DFT results

* CaMg$_5$Cu$_2$ (Immm), (0 1 0) face, 4.1 Å thick film: r²SCAN+rVV10 (remark: doubtful) N(E) within ~0.2 eV of E$_F$ 0.766 states/eV per atom